Calculated properties

| Formula | System | Theory | Remark | Result |
|---|---|---|---|---|
| splitting of surface-bound CoH(PF3)4 into surface-bound Co(PF3)4 and H on the Co/Si-terminated (100) face of CoSi already carrying 3.8 adsorbed iodine atoms per square nanometer | surface cell area 1.56 nm² | harmonic transition-state theory on RPBE//rev-vdW-DF2 | the search may have missed a lower arrangement of the layer; any barrier to entering the layer is left out; may be too fast, as any rise to the separated fragments isn't counted | log10 of the unblocked reaction probability per gas-surface encounter at 300 °C (no blocking by the layer) -21.2 |
| reaction Rh(acac)(cod)* → Rh(cyclo[CCH2CH2CHCHCH2CH2CH])(acac)* + H* on Rh(211) precovered with 5.6 Al per nm² | 1.78 nm² cell, acac: acetylacetonate, cod: 1,5-cyclooctadiene | harmonic transition-state theory on RPBE//rev-vdW-DF2 | may be too fast, as any rise to the separated fragments isn't counted | base-10 logarithm of the reactive sticking coefficient at 300 °C -5.0 |
| elementary step WO2Cl2* → WO2Cl* + Cl* on the Si termination of tetragonal WSi2(112) at 5.6 nm⁻² I precoverage | surface cell area 1.24 nm² | harmonic transition-state theory on RPBE//rev-vdW-DF2 | the saddle has no imaginary mode on a rigid slab; the surface itself rearranges; counts from the reactant's rearranged layer; the top may be too high, as its layer is in a higher form than the reactant's; may include a further rebuilding of the surface; may be too fast, as any rise to the separated fragments isn't counted | log10 of the unblocked reaction probability per gas-surface encounter at 300 °C (no blocking by the layer) -24.5 |
| reaction Ir(MeCp)(chd)* → Ir(MeCp)* + chd* on Ir(211) precovered with 7.7 NH per nm² | 1.82 nm² cell, chd: 1,3-cyclohexadiene | harmonic transition-state theory on rev-vdW-DF2 | this method missed its lab check on clean surfaces' barriers; the barrier may be far too high, as the path may not begin at the reactant's lowest pose; a lower path may have been missed; DFT didn't follow the whole path; may be too fast, as any rise to the separated fragments isn't counted | log10 of the unblocked reaction probability per gas-surface encounter at 300 °C (no blocking by the layer) -7.2 |
| dissociation of adsorbed RuCl4 into adsorbed RuCl3 and Cl on C2H5-precovered Ru(0001) (4.9 C2H5 per nm²) | surface cell area 1.02 nm² | harmonic transition-state theory on optB88-vdW//rev-vdW-DF2 | the same calculation in rev-vdW-DF2 missed its lab check on clean surfaces' barriers; the layer has a lower arrangement that the search missed; the barrier may be too high, as the path starts above the reactants' lowest state; the layer rearranges into a higher form than its reference, and a lower one may exist; the search may have missed a lower arrangement of the layer; any barrier to entering the layer is left out; may be too fast, as any rise to the separated fragments isn't counted | log10 of the unblocked reaction probability per gas-surface encounter at 300 °C (no blocking by the layer) 0.0 |
| the reaction Al(Me-amd)(CH3)2* → Al(Me-amd)(CH3)* + CH3* on Al/Sc-terminated Al3Sc(111) | Me-amd: N,N'-dimethylacetamidinate | harmonic transition-state theory on r²SCAN+rVV10//rev-vdW-DF2 | the same calculation in rev-vdW-DF2 missed its lab check on barriers | base-10 logarithm of the reactive sticking coefficient at 300 °C -0.3 |
| chd(ads) → cyclo[CH2CHCHCHCHCH](ads) + H(ads) on Br-precovered Mo(110) (5.3 Br per nm²) | 1.12 nm² cell, chd: 1,3-cyclohexadiene | harmonic transition-state theory on rev-vdW-DF2 | this method missed its lab check on clean surfaces' barriers; the layer rearranges into a higher form than its reference, and a lower one may exist; any barrier to entering the layer is left out; may be too fast, as any rise to the separated fragments isn't counted | log10 of the unblocked reaction probability per gas-surface encounter at 300 °C (no blocking by the layer) 0.0 |
| Si3H8* → SiH3SiH2* + SiH3* on silicon-terminated C54-TiSi2(111) with 5.9 preadsorbed I/nm² | surface cell area 1.36 nm² | harmonic transition-state theory on r²SCAN+rVV10//rev-vdW-DF2 | the same calculation in rev-vdW-DF2 missed its lab check on clean surfaces' barriers; the layer has a lower arrangement that the search missed; the layer rearranges into a higher form than its reference, and a lower one may exist | log10 of the unblocked reaction probability per gas-surface encounter at 300 °C (no blocking by the layer) -13.2 |
| surface reaction SiH4_ad → SiH3_ad + H_ad on Si-terminated TaSi2(10-12) in the presence of 7.9 coadsorbed Br per nm² | surface cell area 1.53 nm² | harmonic transition-state theory on rev-vdW-DF2 | this method missed its lab check on clean surfaces' barriers; the layer has a lower arrangement that the search missed; the surface itself rearranges; the layer rearranges into a higher form than its reference, and a lower one may exist; may include a further rebuilding of the surface; getting through the layer probably has a higher barrier | log10 of the unblocked reaction probability per gas-surface encounter at 300 °C (no blocking by the layer) -11.7 |
| reaction Co(Me-amd)2* → Co(Me-amd)* + Me-amd* on Si-terminated CoSi2(111) precovered with 8.1 Cl per nm² | 1.49 nm² cell, Me-amd: N,N'-dimethylacetamidinate | harmonic transition-state theory on RPBE//rev-vdW-DF2 | the surface itself rearranges; the layer rearranges into a higher form than its reference, and a lower one may exist; only an estimate, as no saddle converged; may be too fast, as any rise to the separated fragments isn't counted | log10 of the unblocked reaction probability per gas-surface encounter at 300 °C (no blocking by the layer) -46.7 |
| reaction Ni(acac)2* → Ni(acac)* + acac* on Al/Ni-terminated NiAl(110) precovered with 11.0 H per nm² | 1.64 nm² cell, acac: acetylacetonate | harmonic transition-state theory on RPBE//rev-vdW-DF2 | the saddle has no imaginary mode on a rigid slab; DFT didn't follow the whole path; the saddle is mainly another motion than the bond's breaking; may be too fast, as any rise to the separated fragments isn't counted | log10 of the unblocked reaction probability per gas-surface encounter at 300 °C (no blocking by the layer) -11.9 |
| Si2Cl6* → SiCl2SiCl3* + Cl* on the Si-terminated Mo3Si(110) surface with 3.0 PF3/nm² preadsorbed | surface cell area 1.35 nm² | harmonic transition-state theory on RPBE//rev-vdW-DF2 | the layer rearranges into a higher form than its reference, and a lower one may exist; any barrier to entering the layer is left out; may be too fast, as any rise to the separated fragments isn't counted | log10 of the unblocked reaction probability per gas-surface encounter at 300 °C (no blocking by the layer) -26.9 |
| splitting of surface-bound BH2N(C(CH3)(NCH3))(CH3) into surface-bound BHN(C(CH3)(NCH3))(CH3) and one hydrogen adatom on the (111) face of nickel | - | harmonic transition-state theory on RPBE//rev-vdW-DF2 | - | base-10 logarithm of the reactive sticking coefficient at 300 °C -2.2 |
| reaction AlH3(N(CH3)3)* → AlH2(N(CH3)3)* + H* on Al-terminated θ-CuAl2(001) precovered with 2.2 Me-amd per nm² | 1.83 nm² cell, Me-amd: N,N'-dimethylacetamidinate | harmonic transition-state theory on RPBE//rev-vdW-DF2 | the layer has a lower arrangement that the search missed; the layer rearranges into a higher form than its reference, and a lower one may exist; may be too fast, as any rise to the separated fragments isn't counted | log10 of the unblocked reaction probability per gas-surface encounter at 300 °C (no blocking by the layer) -14.2 |
| elementary step SiHCl3* → SiHCl2* + Cl* on the Ir-precovered (19.1 per nm²) Si-terminated IrSi(011) surface, axes b < a < c | surface cell area 1.57 nm² | harmonic transition-state theory on r²SCAN+rVV10//rev-vdW-DF2 | the same calculation in rev-vdW-DF2 missed its lab check on clean surfaces' barriers; the surface itself rearranges; the saddle is mainly another motion than the bond's breaking | base-10 logarithm of the reactive sticking coefficient at 300 °C 0.0 |
| the reaction Al(CH3)3* → Al(CH3)2* + CH3* on Al-terminated γ-TiAl(110) precovered with 8.8 Cl per nm² | 1.37 nm² cell | harmonic transition-state theory on RPBE//rev-vdW-DF2 | the layer has a lower arrangement that the search missed; the surface itself rearranges; counts from the reactant's rearranged layer; the search may have missed a lower arrangement of the layer; may include a further rebuilding of the surface; the layer is metastable; any barrier to entering the layer is left out | log10 of the unblocked reaction probability per gas-surface encounter at 300 °C (no blocking by the layer) -13.1 |
| Al(CH3)2Cl* → Al(CH3)2* + Cl* on Al/Rh-terminated RhAl(110) with 3.0 preadsorbed PF3 per nm² | surface cell area 1.01 nm² | harmonic transition-state theory on RPBE//rev-vdW-DF2 | the saddle has no imaginary mode on a rigid slab; may be too fast, as any rise to the separated fragments isn't counted | log10 of the unblocked reaction probability per gas-surface encounter at 300 °C (no blocking by the layer) -9.7 |
| surface reaction TaI5_ad → TaI4_ad + I_ad on Al-terminated Al3Ta(110) in the presence of 17.2 coadsorbed H per nm² | surface cell area 1.4 nm² | harmonic transition-state theory on optB88-vdW//rev-vdW-DF2 | the same calculation in rev-vdW-DF2 missed its lab check on clean surfaces' barriers; the surface itself rearranges; the search may have missed a lower arrangement of the layer; may include a further rebuilding of the surface; any barrier to entering the layer is left out; may be too fast, as any rise to the separated fragments isn't counted | log10 of the unblocked reaction probability per gas-surface encounter at 300 °C (no blocking by the layer) 0.0 |
| the reaction MoF5* → MoF4* + F* on Si-terminated tetragonal MoSi2(112) precovered with 16.9 Si per nm² | 1.24 nm² cell | harmonic transition-state theory on r²SCAN+rVV10//rev-vdW-DF2 | the same calculation in rev-vdW-DF2 missed its lab check on clean surfaces' barriers; the layer has a lower arrangement that the search missed; the surface itself rearranges; counts from the reactant's rearranged layer; no saddle, as the path falls straight to the products; may be too fast, as any rise to the separated fragments isn't counted | base-10 logarithm of the reactive sticking coefficient at 300 °C 0.0 |